Computed values

Calculations on interstitial Ca (Ca_i) diffusion in o-HfO2 (Pca21, orthorhombic) (path: the lowest for long-range travel along one line, charge +2) with DFT (r2SCAN) (remark: depends on the cell's size; a rival form or path lies close; not checked against measurements) yield a diffusion barrier at -1.5% volume change under isotropic (hydrostatic) strain of 2.471 eV, a diffusion barrier at +1.5% volume change under isotropic (hydrostatic) strain of 2.251 eV, a migration energy at +2% biaxial strain in the (001) plane of 1.999 eV, an activation energy for migration with uniaxial stress along [100] giving -1% strain of 2.517 eV and an activation energy for migration with uniaxial stress along [100] giving +1% strain of 2.209 eV.